First-principles data

Calculations on the (110) surface of BeCdSe2 (I-42d, #122) (6.0 Å film) with r2SCAN yield a surface energy σ of 0.4 J/m².

With r2SCAN, we obtain for the (10-10) surface of FeCo3Ni8 (P-31m, #162) (3.7 Å film) (remark: doubtful: it includes the strain energy of another functional's geometry) a surface energy σ of 2.5 J/m².

With PET-OMat-S (machine-learned potential), we obtain for the (11-20) surface of Ga3PSb2 (P3m1, #156) (6.3 Å film) a surface energy σ of 0.5 J/m².

Calculations on the (0001) surface of 9R Li (14.9 Å film) with BLYP (remark: doubtful: it includes the strain energy of another functional's geometry) yield a surface energy σ of 0.4 J/m².